First-principles data

LDA gives V_Ni[0] (5-fold site) in La2Ni3Zn5 [P-4m2, No. 115] (30-atom cell) a density of states within about 0.4 eV of the Fermi level of 0.673 states/eV per atom. PBEsol gives Ag2In [P-62m] (remark: doubtful: the k-mesh, or the interpolation on it, may be too coarse) a density of states within about 0.4 eV of the Fermi level of 0.286 states/eV per atom. r2SCAN+SOC gives Mg_In in SrScPt2In [I-4m2, No. 119] (1 in 5) a density of states within about 0.4 eV of the Fermi level of 0.576 states/eV per atom. r2SCAN+SOC gives Ta4W3 [I4/mmm, No. 139] a density of states within about 0.4 eV of the Fermi level of 0.831 states/eV per atom. r2SCAN predicts that C_i[0] in CoNi2Sb [P4/mmm, No. 123] (32-atom cell) has a density of states within about 0.4 eV of the Fermi level of 0.755 states/eV per atom. PBEsol predicts that Ca2MgAu3Al4 [P-4m2] has a density of states within about 0.4 eV of the Fermi level of 0.500 states/eV per atom. r2SCAN gives Ni2Cu13 [P-1] a density of states within about 0.4 eV of the Fermi level of 0.400 states/eV per atom. OFR2 gives Cu5AlP [P4/mmm, No. 123] a density of states within about 0.4 eV of the Fermi level of 0.306 states/eV per atom. r2SCAN+SOC gives Zr_Ti in Ti2O3 [Immm, No. 71] (7.14% Zr) a density of states within about 0.4 eV of the Fermi level of 0.427 states/eV per atom. r2SCAN+rVV10 gives Ti5Co [P63/mmc] a density of states within about 0.4 eV of the Fermi level of 1.129 states/eV per atom. PBEsol predicts that Co_Cr in CrAu5 [Cmmm, No. 65] (1 in 4) (remark: doubtful: it relaxed to a cell whose proportions differ from the given one's by over 8%) has a density of states within about 0.4 eV of the Fermi level of 0.513 states/eV per atom, a spin polarisation near the Fermi level of 27.27 %, a net spin moment of the cell of 2.52 μB and a largest spin moment on one atom of 3.646 μB. LAK predicts that V_Ba[0] (site 1 of 2) in LiBa3Ta2O9 [P-3m1, No. 164] (30-atom cell) has a density of states within about 0.4 eV of the Fermi level of 0.756 states/eV per atom. PBEsol gives Zr_Pt in L12 TiPt3 (3.7% Zr) a density of states within about 0.4 eV of the Fermi level of 0.630 states/eV per atom. r2SCAN gives Nb2MoAl9 [C2/m, No. 12] a density of states within about 0.4 eV of the Fermi level of 0.184 states/eV per atom, a spin polarisation near the Fermi level of 17.67 % and a largest spin moment on one atom of 0.505 μB. PBEsol predicts that Ca3Mg2Al [Cmmm] has a density of states within about 0.4 eV of the Fermi level of 0.725 states/eV per atom. r2SCAN+rVV10 predicts that Zr4Ni8AlGaSb2 [C2/m, No. 12] has a density of states within about 0.4 eV of the Fermi level of 0.501 states/eV per atom and an energy of mixing from Zr2Ni4GaSb and Zr2Ni4AlSb in the P-3m1 structure of -0.237 meV/atom.